Simulation summary

compound; case; theory; remark; ΔH(298 K) relative to separated reactants [kJ mol⁻¹]
reactant complex of the gas-phase abstraction Ru(cod)(CO)3 + NH2 → Ru(cyclo[CH2CH2CHCHCH2CHCHCH])(CO)3 + NH3; "doublet; cod: 1,5-cyclooctadiene"; PW6B95-D3(BJ)//ωB97X-D3(BJ); not checked against measurements; -11.1
product complex (PC) for MoH(O)2I + H2 → MoH2(O)2 + HI (protolysis, gas phase); singlet state; PBE0-D3(BJ)//ωB97X-D3(BJ); not checked against measurements; 88.5
product-side complex on the gas-phase ligand-exchange pathway from Nb(CH3)Cl4 + Al(CH3)3 to Nb(CH3)2Cl3 + Al(CH3)2Cl; singlet state; r²SCAN-D4//ωB97X-D3(BJ); not checked against measurements; -98.7
intermediate of the gas-phase ligand exchange Co(tmeda)Cl2 + AlH(CH3)2 → CoH(tmeda)Cl + Al(CH3)2Cl; "quartet, with both the old and the new bonds; tmeda: tetramethylethylenediamine"; ωB97M-V//ωB97X-D3(BJ); not checked against measurements; -118.4
the reactant complex of the gas-phase ligand exchange Ni(Me-amd)2 + BH3 → NiH(Me-amd) + BH2N(C(CH3)(NCH3))(CH3); "singlet; Me-amd: N,N'-dimethylacetamidinate"; PW6B95-D3(BJ)//ωB97X-D3(BJ); "not checked against measurements; spin-contaminated"; -136.5
the reactant complex of the gas-phase protolysis Ta(CH3)3Cl2 + CH3CH2OH → Ta(CH3CH2O)(CH3)2Cl2 + CH4; singlet; r²SCAN-D4//ωB97X-D3(BJ); not checked against measurements; -31.4